{"compound": "single Pt adatom on Pt(110)-(1×2), with missing rows", "method": "r2SCAN+rVV10", "remark": "the program warned about an electronic state; the slab's magnetism may be an artefact", "nearest-neighbor Pt distance at the lowest-energy site [Å]": 2.61, "adsorption height at the most stable site, measured from the clean surface's topmost atom [Å]": 0.06, "q_Bader at the most stable adsorption site [e]": 0.01, "adatom local spin magnetic moment, magnitude, by Hirshfeld analysis at the energetically most favorable site [Bohr magnetons]": 0.08}